Simulation summary

* intermetallic Ni3Sn4 in C2/m: r2SCAN meta-GGA (remark: not checked against measurements) (ħω_p,xx)² along a 17.4 eV², square of the intraband plasma energy, yy component along the b axis 33.5 eV², (ħω_p,zz)² 21.0 eV²